Compound; Space group; System; Method; Remark; Result
orthorhombic Pd1 Si1 W1; Pnma; biaxial ε_∥ = -1%, (001) plane; PET-MAD-S 1.6 (machine-learned potential); doubtful: it relaxed to a cell whose proportions differ from the given one's by over 8%; "strain energy E_s 2.282 meV atom⁻¹; average of the two in-plane principal stresses (tension taken as positive) -2.510 GPa"
TaMnCoAl; F-43m; -0.75% uniaxial strain along [110]; PW91; -; "strain energy E_s 0.741 meV atom⁻¹; uniaxial tensile stress (negative in compression) -2.323 GPa"
cubic NaTaO3; Pm-3m; +4.5% shear strain between [110] and [001]; vdW-DF-C09; -; "strain energy E_s 6.399 meV atom⁻¹; τ 3.701 GPa"
tetragonal SrTiO3; I4/mcm; under biaxial strain of -3.6% in the (001) plane, other dimensions fixed; DFT-PBE; -; "strain energy E_s 42.26 meV atom⁻¹; average of the two in-plane principal stresses (tension taken as positive) -16.28 GPa"
orthorhombic Cd2 Hg1 S1 Te2; Imm2; +0.8% strain applied along the [001] axis; DFT (LDA); -; "strain energy E_s 0.151 meV atom⁻¹; uniaxial tensile stress (negative in compression) 0.199 GPa"
triclinic Ag1 Bi1 O12 V4; P-1; +3% strain applied along the [010] axis; DFT-PBE; -; "strain energy E_s 4.767 meV atom⁻¹; uniaxial tensile stress (negative in compression) 3.356 GPa"
cubic Cu1 O8 Rh4 Zn1; F-43m; biaxial ε_∥ = -2.4%, (111) plane; PET-OMAD-S (machine-learned potential); -; "strain energy E_s 7.461 meV atom⁻¹; average of the two in-plane principal stresses (tension taken as positive) -4.736 GPa"
rhombohedral S1 Se5 Sn3; R3; biaxial ε_∥ = +1.5%, (0001) plane; PET-OMAD-S+D3(BJ) (machine-learned potential); -; "strain energy E_s 2.958 meV atom⁻¹; average of the two in-plane principal stresses (tension taken as positive) 1.344 GPa"
cubic InAs; F-43m; biaxial ε_∥ = -1.2%, (111) plane; DFT-PBEsol; -; "strain energy E_s 2.969 meV atom⁻¹; average of the two in-plane principal stresses (tension taken as positive) -1.428 GPa"
tetragonal As1 Mg1 Na1; P4/nmm; biaxial ε_∥ = -1.5%, (001) plane; DFT-PBEsol; -; "strain energy E_s 2.462 meV atom⁻¹; average of the two in-plane principal stresses (tension taken as positive) -1.181 GPa"
SiC; P3m1; +1% uniaxial strain along [0001]; PET-OMat-S (machine-learned potential); -; "strain energy E_s 1.634 meV atom⁻¹; uniaxial tensile stress (negative in compression) 5.031 GPa"
wurtzite AlN; -; biaxial ε_∥ = +0.8%, (10-10) plane; MEAM (force field); -; "strain energy E_s 1.245 meV atom⁻¹; average of the two in-plane principal stresses (tension taken as positive) 2.391 GPa"